DFT results

Compound & Space group & Case & experiment & Functional & Remark & Result \\
\hline
hafnium zirconium oxide HfZr₃O₈ & C2/m, no. 12 & - & - & WC & - & theoretical smallest direct gap 3.591 eV \\
cubic PZO & Pm3̄m, no. 221 & - & - & DFT-LDA & - & theoretical band gap 2.1 eV \\
rhenium molybdenum oxide ReMoO₆ & P42₁2, no. 90 & - & - & CHGNet 0.3.0 (machine-learned potential) & doubtful; without LO-TO splitting & highest zone-center phonon frequency 945 cm-1 \\
wurtzite SiGe & P63mc & - & - & DFT (PBE) & - & energy relative to the I-4m2 structure -283.2 meV/atom \\
SnPtS4 & P-3m1 & -1% biaxial strain in the (0001) plane & - & HSE06 hybrid DFT & - & theoretical smallest direct gap 2.178 eV \\
scandium cobalt boride ScCo₃B₂ & P6/mmm, no. 191 & - & - & DFT (PBEsol) & - & density of states within about 0.2 eV of the Fermi level 0.554 states/eV per atom \\
Pb₄Ti₂Sb₂O₁₃ & Imm2, no. 44 & +1.5% biaxial strain in the (100) plane, other dimensions held & - & PET-OMat-S (machine-learned potential) & - & energy relative to the unstrained cell 5.402 meV/atom; mean in-plane stress, positive in tension 3.904 GPa \\
tin silicide Sn₃Si₅ & Cmm2, no. 35 & - & - & PET-OMat-S (machine-learned potential) & - & bulk modulus 60 GPa \\
In₃Al₃PAs₅ & P3m1, no. 156 & - & - & PET-OMat-S (machine-learned potential) & - & formation energy -0.3 eV/atom \\
yttrium indium gallium oxide Y₂InGaO₆ & P6̄m2, no. 187 & +1% biaxial strain in the (0001) plane & - & HSE06@PBE & - & theoretical band gap 3.9 eV \\
Ta₂Ti₃CN₄ & Cm, no. 8 & - & - & DFT (PBEsol) & - & volume 10 Å³/atom \\
lead tin titanium oxide Pb₂SnTiO₆ & Pmm2, no. 25 & - & - & DFT (PBEsol) & - & volume 13 Å³/atom \\
tantalum niobium tungsten carbide TaNb₂WC₄ & Pmm2, no. 25 & +4.5% biaxial strain in the (001) plane & - & DFT (PBEsol) & - & lattice constant a 2.978 Å; lattice constant b 3.118 Å; lattice constant c 10.08 Å; density 10.62 g/cm³; mean distance to the nearest neighbour 2.260 Å; shortest distance from C to its first shell of neighbours 2.202 Å \\
GePb₄C & P3m1, no. 156 & - & - & LAK & - & formation energy 0.5 eV/atom \\
PbO (lead monoxide) & - & 2D sheet & - & DFT-LDA & - & electron affinity 2.3 eV \\
CsCl-type ruthenium monosilicide & - & - & - & DFT (PBE) & - & longitudinal speed of sound in a polycrystal 6.799 km/s; transverse speed of sound in a polycrystal 3.498 km/s; elastic Debye temperature 500.6 K \\
CaFCl & P6₃/mmc, no. 194 & -0.75% uniaxial strain along [1-100] & - & PET-OMAD-S (machine-learned potential) & - & energy relative to the unstrained cell 0.147 meV/atom; uniaxial stress, positive in tension -0.410 GPa \\
rock salt indium(III) antimonide & Fm3̄m, no. 225 & - & InSb (zincblende, F-43m): bulk modulus 47 GPa & DFT (PBE) & - & bulk modulus 48 GPa \\
MgSiN₂ (magnesium silicon nitride) & R3m, no. 160 & -1.5% biaxial strain in the (0001) plane & - & PET-OMat-S+D3(BJ) (machine-learned potential) & - & lowest optical phonon at the zone centre (negative if imaginary) 186.0 cm⁻¹ \\
intermetallic Cu₂AuBi & F4̄3m, no. 216 & - & - & DFT (PBEsol) & - & lowest optical phonon at the zone centre (negative if imaginary) 55.62 cm⁻¹ \\
Li2ZrF6 & P-31m & +1% biaxial strain in the (0001) plane & - & CHGNet 0.3.0 (machine-learned potential) & - & energy relative to the unstrained cell 0.578 meV/atom; mean in-plane stress, positive in tension 0.741 GPa \\
hafnium titanium oxide Hf₂TiO₆ & Immm, no. 71 & at 2 GPa & - & MACE-MPA-0 (machine-learned potential) & - & volume 10 Å³/atom \\
intermetallic Cu₃Al & P4/mmm, no. 123 & -3% uniaxial strain along [001] & - & DFT (PBE) & - & theoretical band gap 0.0 eV \\
tin zinc oxide SnZnO₂ & P4/nmm, no. 129 & - & - & rev-vdW-DF2 & - & formation energy -1.3 eV/atom \\